Computed values

Within optB88-vdW//rev-vdW-DF2, NbF5* + H* → NbF4* + HF* on Si-terminated NbSi2(10-12) (remark: the same calculation in rev-vdW-DF2 missed its lab check; the saddle is only one stage's, and another may be higher; the barrier may be too low, as DFT didn't follow the whole path; DFT didn't follow the whole path) is found to have an activation energy relative to the separately adsorbed reactants of 1.87 eV.
the CH2CHCHCH2 + O → CH2CHCCH2 + OH reaction with all species adsorbed on Ru(10-15) was studied in RPBE//rev-vdW-DF2, where its activation energy relative to the separately adsorbed reactants equals 2.47 eV.
Within RPBE//rev-vdW-DF2, the reaction Cu(hfac)(cod)* + H* → Cu(cod)* + Hhfac* on Cu(111) (Hhfac: hexafluoroacetylacetone (enol), cod: 1,5-cyclooctadiene, hfac: hexafluoroacetylacetonate) (remark: DFT didn't follow the whole path) is found to have an activation energy relative to the separately adsorbed reactants of 0.97 eV.
the surface reaction H2* + Br* → HBr* + H* on the Si-terminated tetragonal WSi2(112) surface was studied in rev-vdW-DF2 (remark: this method missed its lab check), where its activation energy relative to the separately adsorbed reactants equals 1.03 eV.
Within RPBE//rev-vdW-DF2, the reaction H2* + Cl* → HCl* + H* on Si-terminated ZrSi2(021) (axes c < a < b) is found to have an activation energy relative to the separately adsorbed reactants of 1.27 eV.
the reaction Mo(EtCp)* + H* → Mo* + EtCpH* on Mo(110) (EtCpH: 1-ethylcyclopentadiene) was studied in rev-vdW-DF2 (remark: this method missed its lab check; the saddle is only one stage's, and another may be higher; DFT didn't follow the whole path), where its activation energy relative to the separately adsorbed reactants equals 1.87 eV.
Within rev-vdW-DF2, TaH(CH3)3Cl* + H* → Ta(CH3)3Cl* + H2* on Al-terminated Al3Ta(110) (remark: this method missed its lab check; the saddle is only one stage's, and another may be higher; DFT didn't follow the whole path) is found to have an activation energy relative to the separately adsorbed reactants of 0.84 eV.
Within RPBE//rev-vdW-DF2, the elementary step CoCl2* + SiH3* → CoCl* + SiH3Cl* on Co/Si-terminated CoSi(100) is found to have an activation energy relative to the separately adsorbed reactants of 0.75 eV.